- Al2GeO4(OH)2 (C2/c): DFT-r2SCAN isochoric specific heat capacity (298 K) 0.734 J/g·K
- CaNi2Si2 (I4/mmm): DFT-r2SCAN phonon free energy F_ph(50 K) 43 meV/atom, phonon free energy F_ph(100 K) 41 meV/atom, phonon free energy F_ph(200 K) 29 meV/atom, phonon free energy F_ph(298 K) 7 meV/atom, phonon free energy F_ph(600 K) -102 meV/atom, phonon free energy F_ph(1000 K) -304 meV/atom
- TiPtSi (Pnma), conduction electrons: r²SCAN with spin–orbit coupling (remark: The undoped crystal's own electrons and holes change the coefficient by 10 μV/K or more up to 10²⁰ per cm³ at 300 K, up to 10²¹ at 600 K and up to 10²¹ at 900 K, and the second set's often at heavier doping and lower temperature too. Those values, of which some even have their sign reversed, hang on the overlap, and on giving electrons and holes the same relaxation time. HSE06 gives these bands no gap) Seebeck coefficient (1e+18 cm⁻³ doping, 600 K) 13 μV/K, Seebeck coefficient (1e+19 cm⁻³ doping, 600 K) 13 μV/K, Seebeck coefficient (1e+20 cm⁻³ doping, 600 K) 5 μV/K, Seebeck coefficient (1e+21 cm⁻³ doping, 600 K) -49 μV/K
- LaCu2InO4 (P-3m1): DFT-HSE06 ε_∞ 4.31, RI 2.08, linear birefringence 0.154, below-gap reflectance 0.123, electronic polarisability 16.1 Å³ per formula unit